First-principles data

an O vacancy holding one H in amorphous Sn-Zn oxide (Sn:Zn = 1:1), mean over sites by HSE06 (relaxed in HSE06) (remark: a learned potential made the glass; not checked against measurements; leaves out levels buried in the valence band, so may be too shallow; some of its traps are shallow in r2SCAN, and may ionise in a larger cell) -> ε$_{def}$ − E$_{CBM}$ (occupied Kohn-Sham level), q = -1 -1.01 eV
interstitial H in amorphous In-Sn oxide (In:Sn = 5:1), mean over sites by r2SCAN meta-GGA (remark: a learned potential made the glass; not checked against measurements; leaves out levels buried in the valence band, so may be too shallow; some of its traps are shallow in r2SCAN, and may ionise in a larger cell) -> occupied defect-level position referred to E$_{CBM}$ (Kohn-Sham), q = -1, as a hydroxyl beside two trapped electrons -0.19 eV